Simulation summary

crystal & symmetry & case & functional & calculated smallest valence-to-conduction band gap at the same k-point [eV] \\
\hline
layered monoclinic GeS₂ & - & - & HSE & 3.534 \\
C4H5NO4S & P-1 & -1% biaxial strain in the (100) plane & r²SCAN+D3(BJ) & 4.004 \\
TlInF₆ & R3̄ & - & SCAN & 3.336 \\
C₁₄H₁₀N₄O₄ & P1̄ & at a pressure of 1.5 GPa & r²SCAN+D3(BJ) & 2.784 \\